compound; space group; theory; remark; transverse sound velocity vt of the polycrystalline aggregate [km s⁻¹]; elastic Debye temperature θD [K]
CuAg₃P₄Se₄; Pm, no. 6; PET-OMat-S (machine-learned potential); -; 1.784; 211.8
RhIrPt₂; F222, no. 22; PBEsol; -; 2.685; 367.4
Sr₂InGa₃S₈; P222, no. 16; PET-MAD-S 1.6 (machine-learned potential); -; 2.487; 283.6
Nb3MoCo4Si4; Pm; PET-OMat-S (machine-learned potential); -; 3.967; 555.0
MgZn₃Bi₂Sb₂N₈; P1, no. 1; MACE-MPA-0+D3(BJ) (machine-learned potential); doubtful: it relaxed to a cell whose proportions differ from the given one's by over 8%; 2.278; 311.7
TaNb₂Si₂Ge₄; P1, no. 1; PET-OMAD-S (machine-learned potential); -; 3.589; 475.4
Fe₂PdMn₅Co; Cm, no. 8; PET-OMat-S (machine-learned potential); -; 2.950; 426.7
Lu₂AlGaC₂; Pm, no. 6; r2SCAN; -; 3.253; 431.8
Ca₂MnFe₃C₄; C2, no. 5; PET-OMat-S (machine-learned potential); -; 4.061; 601.5
ZnHg3Se4; Cm; Stillinger-Weber (force field); -; 1.661; 185.6
Ga₂AlP₂Sb; Imm2, no. 44; PBEsol; -; 3.137; 366.2
Pt₂CoPdNi₄Si₄; I4mm, no. 107; PET-OMat-S (machine-learned potential); -; 2.610; 376.3
Nb₂WSiGe₅; C2, no. 5; PET-OMAD-S (machine-learned potential); -; 3.447; 458.1
Pb₆STeSe₄; Cm, no. 8; MACE-MPA-0 (machine-learned potential); -; 1.661; 176.3
La₃Pd₂Pt₂Ga₄; Immm, no. 71; PET-MAD-S 1.6 (machine-learned potential); -; 1.309; 159.0
Fe₅Co₃B₈; Cm, no. 8; PET-OMat-S (machine-learned potential); -; 4.401; 733.9